Computed values

## B2 RhAl (Pm-3m), -1% biaxial strain in the (111) plane
optPBE-vdW results
remark: without LO-TO splitting
highest phonon wavenumber at q = 0 (without LO–TO splitting): 284 cm-1

## AlIn3N3Sb (Pmm2)
hybrid DFT (HSE06) results
remark: without LO-TO splitting
highest phonon wavenumber at q = 0 (without LO–TO splitting): 564 cm-1